Computed values

Compound  Space group  Case  Theory  Remark  Result  measured
Cd5Al2  No. 15  at the lattice parameters of Ag5Al2  r2SCAN  -  density of states within about 0.4 eV of the Fermi level 0.327 states/eV per atom  -
CoCr2Se4  C2/m  -1.5% biaxial strain in the (001) plane  PBEsol  -  density of states within about 0.2 eV of the Fermi level 0.736 states/eV per atom; spin polarisation near the Fermi level 0.19 %; largest spin moment on one atom 2.650 μB; mean in-plane stress, positive in tension -1.047 GPa  -
GdCuSTe  No. 166  -1% uniaxial strain parallel to [0001]  PBEsol  -  mean transverse strain 0.326 %  -
ZrIrCo4  No. 216  +1.5% uniaxial strain parallel to [001]  LDA  -  energy relative to the unstrained cell 1.710 meV/atom; uniaxial stress, positive in tension 3.507 GPa  -
CsNa2OCl  No. 127  -  MACE-MPA-0 (machine-learned potential)  -  elastic constant C44 7.09 GPa; highest zone-centre vibration of the computed cell 311.1 cm⁻¹; Poisson's ratio (Hill average) 0.294; longitudinal speed of sound in a polycrystal 4.013 km/s; transverse speed of sound in a polycrystal 2.166 km/s; elastic Debye temperature 244.0 K  -
Fe2In3  No. 164  (0001) biaxial strain, ε = -1%  r2SCAN  -  volume 18.9 Å³/atom  -
Hf6CoTe2  P-62m  -  HSE06  -  density of states within about 0.2 eV of the Fermi level 0.411 states/eV per atom  -
ReSTe  F-43m  +3% biaxial strain in the (111) plane, other dimensions held  r2SCAN  -  mean distance to the nearest neighbour 2.509 Å; shortest distance from Re to its first shell of neighbours 2.333 Å; longest distance from Re to its first shell of neighbours 2.337 Å  -
ordered Sc0.5In0.5N  No. 156  -2.4% uniaxial strain parallel to [0001]  HSE06  -  calculated smallest direct gap 1.798 eV  -
Gd2S3-type Y2O3  -  -2% uniaxial strain parallel to [010]  HSE06  -  lattice constant a 5.976 Å; lattice constant b 3.238 Å; lattice constant c 13.01 Å; density 5.957 g/cm³; mean distance to the nearest neighbour 2.246 Å; shortest distance from O to its first shell of neighbours 2.197 Å  unstrained Y2O3 (cubic, Ia-3): density = 5.03 g/cm³ (theoretical density)
C2H4FNS  P-1  at 2 GPa  HSE06+D3  -  change in volume -13.18 %  -
Ni3B2  No. 127  under an applied pressure of 6 GPa  mBEEF  -  volume 8.0 Å³/atom  -
C20H8Se2  No. 14  -  SevenNet-0+D3(BJ) (machine-learned potential)  doubtful: it relaxed to a cell whose proportions differ from the given one's by over 8%  bulk modulus 10 GPa  -
Ca3YPt4  No. 139  +0.75% uniaxial strain parallel to [001]  PBEsol  -  volume 20.4 Å³/atom  -
AgZn2GaSe4  No. 121  -  PBEsol  -  mean electron effective mass 0.07 m_e  -
In2Ga2N3As  No. 156  -1.6% uniaxial strain parallel to [0001]  PET-OMAD-S (machine-learned potential)  -  volume 15.9 Å³/atom  -
monoclinic ZnWO4  -  -1% uniaxial strain parallel to [001]  PBEsol  -  calculated band gap 2.77 eV  -
MnReB8  P2/m  -  SCAN+rVV10  -  net magnetic moment 0.08 μB/atom  -
InAl3PAs3  No. 25  -  GW (G0W0@HSE06)  -  calculated smallest direct gap 2.247 eV  -
C10H8Br2F2Sb2Pt  No. 2  (100) biaxial strain, ε = +1%  HSE06+D3  -  lattice constant a 3.986 Å; lattice constant b 8.923 Å; lattice constant c 10.16 Å; density 3.563 g/cm³; mean distance to the nearest neighbour 1.355 Å; shortest distance from C to its first shell of neighbours 1.080 Å  -
MoGa2  No. 180  -  r2SCAN  -  density 7.276 g/cm³; mean distance to the nearest neighbour 2.654 Å; lattice constant a 5.298 Å; lattice constant c 13.26 Å; mean distance from the Ga site to its 15 nearest neighbours 3.159 Å  -
MgNbFeAl  No. 216  -  PBEsol  doubtful  hole mass (harmonic mean over directions) 0.899 m_e  -
ZrCo2Si3  No. 139  -  SevenNet-l3i5 (machine-learned potential)  -  formation energy -0.71 eV/atom  -
Y4SnTe4  No. 12  (100) biaxial strain, ε = +1.5%  OFR2  -  density of states within about 0.2 eV of the Fermi level 0.065 states/eV per atom  -
ordered Mo0.25W0.75Te2  No. 44  (010) biaxial strain, ε = -2%  LAK  doubtful  mean electron effective mass 0.42 m_e  -
Sc2MnNi  No. 123  -  PBEsol  -  calculated band gap 0.00 eV  -
CoAg2CuSn4  No. 156  -  PET-OMat-S (machine-learned potential)  -  formation energy 0.03 eV/atom  -
C18H4Cl4P4S4  No. 2  -  r2SCAN+D3(BJ)  doubtful: the cells may differ in a second way, such as a distortion that only some of them made, so their differences needn't come from the stated change  mean electron effective mass 3.12 m_e  -
Ca2LuAgTe4  No. 10  -  LDA  doubtful: it includes the strain energy of another functional's geometry  formation energy -1.15 eV/atom  -
Sc3Ni2Al  P4/mmm  -  PET-OMat-S (machine-learned potential)  -  formation energy -0.49 eV/atom  -
MgTiTe2  No. 194  -  PBEsol  -  bulk modulus 67 GPa  -
IrRuZnGa  F-43m  +2% biaxial strain in the (110) plane  PBEsol  -  density of states within about 0.2 eV of the Fermi level 0.959 states/eV per atom; mean Fermi velocity 4.241 10⁵ m/s; energy relative to the unstrained cell 12.33 meV/atom; mean in-plane stress, positive in tension 7.234 GPa  -